Computed values

We ran DFT-r2SCAN on CuBaSi2P3 (space group P21/m, no. 11) and found that its barium electric field gradient (V_zz) is -3.08 ×10²¹ V/m², its electric field gradient asymmetry η at the barium nucleus is 0.02, its magnitude of e²qQ/h at the Ba site is 17.6 MHz, its highest Ba NQR frequency is 8.80 MHz, its copper electric field gradient (V_zz) is 9.15 ×10²¹ V/m² and its electric field gradient asymmetry η at the copper nucleus is 0.11.
When C14H17BF2N4 (space group P-1, no. 2) is calculated with r²SCAN+rVV10, the boron electric field gradient (V_zz) is -0.33 ×10²¹ V/m², the electric field gradient asymmetry η at the boron nucleus is 0.78, the magnitude of e²qQ/h at the B site is 0.319 MHz and the highest B NQR frequency is 0.175 MHz.
When the calcium bismuth sulfide CaBi2S4 (space group Pnma, no. 62) is calculated with r²SCAN+rVV10, the calcium electric field gradient (V_zz) is 0.88 ×10²¹ V/m², the electric field gradient asymmetry η at the calcium nucleus is 0.60, the magnitude of e²qQ/h at the Ca site is 0.867 MHz and the highest Ca NQR frequency is 0.179 MHz.
When the Sr-Sc-Bi compound SrScBi3 (space group Pbcm, no. 57) is calculated with r²SCAN+rVV10, the strontium electric field gradient (V_zz) is -1.37 ×10²¹ V/m², the electric field gradient asymmetry η at the strontium nucleus is 0.58, the magnitude of e²qQ/h at the Sr site is 10.1 MHz, the highest Sr NQR frequency is 1.64 MHz, the scandium electric field gradient (V_zz) is -1.60 ×10²¹ V/m² and the electric field gradient asymmetry η at the scandium nucleus is 0.97.
We ran DFT-r2SCAN on ScBC (space group P63/mmc, no. 194) and found that its scandium electric field gradient (V_zz) is 0.67 ×10²¹ V/m², its electric field gradient asymmetry η at the scandium nucleus is 0.00, its magnitude of e²qQ/h at the Sc site is 3.54 MHz, its highest Sc NQR frequency is 0.759 MHz, its boron electric field gradient (V_zz) is -0.29 ×10²¹ V/m² and its electric field gradient asymmetry η at the boron nucleus is 0.00.
When the potassium silver chloride KAgCl4 (space group C2/c, no. 15) is calculated with r²SCAN+rVV10, the potassium electric field gradient (V_zz) is 0.92 ×10²¹ V/m², the electric field gradient asymmetry η at the potassium nucleus is 0.05, the magnitude of e²qQ/h at the K site is 1.34 MHz, the highest K NQR frequency is 0.672 MHz, the silver electric field gradient (V_zz) is -5.34 ×10²¹ V/m² and the electric field gradient asymmetry η at the silver nucleus is 0.40.
When MgNi8 (space group I4/mmm) is calculated with DFT-r2SCAN, the magnesium electric field gradient (V_zz) is -0.03 ×10²¹ V/m².
When eakerite (Ca2Al2SnSi6O18(OH)2·2H2O) is calculated with DFT-r2SCAN, the calcium electric field gradient (V_zz) is -2.03 ×10²¹ V/m², the electric field gradient asymmetry η at the calcium nucleus is 0.40, the magnitude of e²qQ/h at the Ca site is 2.00 MHz, the highest Ca NQR frequency is 0.422 MHz, the aluminum electric field gradient (V_zz) is -0.91 ×10²¹ V/m² and the electric field gradient asymmetry η at the aluminum nucleus is 0.60.
When Li2BaPtCl8 (space group P-1) is calculated with r²SCAN+rVV10, the lithium electric field gradient (V_zz) is 0.122 ×10²¹ V/m², the electric field gradient asymmetry η at the lithium nucleus is 0.56, the magnitude of e²qQ/h at the Li site is 0.118 MHz, the highest Li NQR frequency is 0.062 MHz, the barium electric field gradient (V_zz) is -12.6 ×10²¹ V/m² and the electric field gradient asymmetry η at the barium nucleus is 0.31.
We ran r²SCAN+rVV10 on Ca2PbGeCl8 (space group P2/m) and found that its calcium electric field gradient (V_zz) is -0.78 ×10²¹ V/m², its electric field gradient asymmetry η at the calcium nucleus is 0.93, its magnitude of e²qQ/h at the Ca site is 0.765 MHz, its highest Ca NQR frequency is 0.149 MHz, its lead electric field gradient (V_zz) is 6.70 ×10²¹ V/m² and its electric field gradient asymmetry η at the lead nucleus is 0.58.
We ran DFT-r2SCAN on the La-Pd-Ga compound La6PdGa3 (space group Pnnm, no. 58) and found that its palladium electric field gradient (V_zz) is 15.4 ×10²¹ V/m², its electric field gradient asymmetry η at the palladium nucleus is 0.14, its magnitude of e²qQ/h at the Pd site is 245 MHz and its highest Pd NQR frequency is 73.3 MHz.
We ran r²SCAN+rVV10 on the silver rhenium bromide Ag6ReBr12 (space group R-3, no. 148) and found that its silver electric field gradient (V_zz) is -4.50 ×10²¹ V/m², its electric field gradient asymmetry η at the silver nucleus is 0.66, its rhenium electric field gradient (V_zz) is -0.23 ×10²¹ V/m², its electric field gradient asymmetry η at the rhenium nucleus is 0.00, its magnitude of e²qQ/h at the Re site is 10.9 MHz and its highest Re NQR frequency is 3.26 MHz.